HSE06 run on InN₃Zr₄ (space group P6₃/mmc), Inᵢ⁰ defect, 48 atoms per supercell finished: density of states within about 0.4 eV of the Fermi energy = 0.263 states/eV per atom